Compound  Space group  System  Functional  Remark  Result
Os  P63/mmc  free-standing 0.81 nm diameter [2-1-10] nanowire, 10 atoms per repeat, 300 K, current along the wire, by projection on atomic spheres  r2SCAN  magnetic here, unlike the bulk, perhaps spuriously; functionals differ widely on its moments; its moments gain little, and may vanish with more k-points  proportion of the total ballistic conductance G_bal on atoms with reduced coordination 89.0 %
shorted thin-film capacitor of wurtzite-structured Al0.75Sc0.25N(0001) with N-terminated ZrN(111) as top and bottom electrodes  -  monodomain film with 8 cation planes, chemically ordered with the minority cation in zigzag chains, lattice mismatch taken up by straining the rocksalt ZrN  r2SCAN+rVV10  not checked against measurements  minimum principal strain of the electrode matched to the film (tensile positive) -0.9 %; higher principal epitaxial strain of the electrode on the film (tensile positive) -0.2 %
TiSi2  Fddd  free-standing 0.64 nm thick (001) film, with a the shortest axis and c the longest, 3 atomic layers, with 5.1 N atoms/nm² adsorbed in an ordered layer on the top face, 300 K, current along [1-10]  PBEsol on rescaled r2SCAN geometries  not checked against measurements  ballistic conductance per unit width 2.39 G₀/nm; Sharvin conductance per unit area 0.291 ×10¹⁵ S/m²; ballistic conductance per unit area relative to bulk 0.466; conductivity relative to bulk at the same constant relaxation time 0.208; ballistic conductance normalized to the clean-film value in the same crystallographic direction 0.572
B33 HfPt  Cmcm, orthorhombic  axes a < c < b  RPBE + Boltzmann transport with electron-phonon scattering  the same calculation in r2SCAN missed its lab check; the lattice has imaginary phonons at 295 K in one or more functionals  ρa(295 K), phonon-limited 16.1 micro-ohm cm; electron-phonon resistivity at 295 K along [010] 27.8 micro-ohm cm; electron-phonon resistivity at 295 K along [001] 24.3 micro-ohm cm; resistivity due to phonon scattering at T = 295 K (1/σ_avg, with σ averaged over directions) 21.5 micro-ohm cm; phonon-limited electron mean free path at 295 K, calculated as ρλ divided by the phonon-limited resistivity 7.74 nm
clean Si(100)-p(2×2) buckled-dimer surface after addition of 1.7 F atoms per nm²  -  recoil ejection of SiF from the surface, recoil group: whole SiF, direction: outward normal, Si-Si bonds to surface: 3, depth of group's Si below highest atom: 1.51 Å, cell: 1.18 nm², temperature: 0 K  HSE06 on r2SCAN geometries  the same calculation in r2SCAN missed its lab check on differences between elements' cohesive energies  energy to remove a neutral SiF fragment to infinity without any relaxation 6.19 eV
gas-phase dissociative electron attachment e⁻ + SnMe2(NMe2) → SnMe(NMe2) + CH3⁻  -  -  ωB97M-V//ωB97X-D3(BJ)  not checked against measurements  thermochemical onset at 0 K 1.18 eV
Cu4KS3  P4/mmm, tetragonal  r²SCAN geometry  r2SCAN + Boltzmann transport with a constant mean free path  not checked against measurements  relative resistivity change in a transverse magnetic field (orbital effect, averaged over three axes, B times mean free path of 100 T nm) 0.74 %; relative resistivity change in a transverse magnetic field (orbital effect, averaged over three axes, B times mean free path of 1000 T nm) 28 %; relative resistivity change from orbital motion in a longitudinal magnetic field, averaged over three axes at Bℓ = 100 T nm 0.20 %; relative resistivity change from orbital motion in a longitudinal magnetic field, averaged over three axes at Bℓ = 1000 T nm 3.1 %
gas-phase dissociative electron attachment e⁻ + SeH(iPr) → SeH + iPr⁻  -  -  CCSD(T)//ωB97X-D3(BJ)  not checked against measurements  thermochemical onset at 0 K 2.81 eV